r²SCAN0 gives SiO2 (R32) a net magnetic moment μ of 0.00 μB/atom.
PBE gives tetragonal Ba4Hf3O10 (barium hafnium oxide) (I4/mmm) a net magnetic moment μ of 0.00 μB/atom.
PBE gives Ca3Cu2Zn2P4 (P-3m1) a net magnetic moment μ of 0.00 μB/atom.
r2SCAN gives K2TiS3 (Amm2) a net magnetic moment μ of 0.00 μB/atom.
r2SCAN gives orthorhombic RbNaTe (rubidium sodium telluride) (Pbca) a net magnetic moment μ of 0.00 μB/atom.
r2SCAN gives TiNi3Au2 (R3m) a net magnetic moment μ of 0.00 μB/atom.
r²SCAN+rVV10 gives tetragonal LaScSbF (I4/mmm) (remark: the magnetic order is undecided) a net magnetic moment μ of 0.15 μB/atom.
r2SCAN gives hexagonal V2SiB2 (P-6m2) a net magnetic moment μ of 0.00 μB/atom.
r²SCANh predicts that BiPdO2Br (I4mm) has a net magnetic moment μ of 0.00 μB/atom.
r2SCAN gives trigonal Ba3SrBi2O9 (barium strontium bismuth oxide) (P-3m1) a net magnetic moment μ of 0.00 μB/atom.
PBE gives tetragonal Y3Co4B4N3 (I4/mmm) a net magnetic moment μ of 0.00 μB/atom.
r2SCAN predicts that C14 Laves phase Na2Ba (P6_3/mmc) has a net magnetic moment μ of 0.00 μB/atom.